Computed values

Crystal	Space group	Case	Theory	Remark	Surface formation energy [J/m2]
Mg<sub>6</sub>VO<sub>8</sub>	No. 225	(311)-oriented surface	r²SCAN	may be polar	1.8